DFT results

crystal  space group  system  functional  remark  substitution energy [eV]
MnPd6Ni  P4/mmm  Li substituting for Pd (next to 2 Mn, 2 Ni and 8 Pd), 1 in 24  r2SCAN  doubtful: the cells may be in different spin or electronic states, so their differences needn't come from the stated change  -0.77
monoclinic Ga3AlAs4  P21, No. 4  Cd_Ga (site 3 of 3), substitution level 1/12  r2SCAN+SOC  doubtful: it includes the strain energy of another functional's geometry  0.75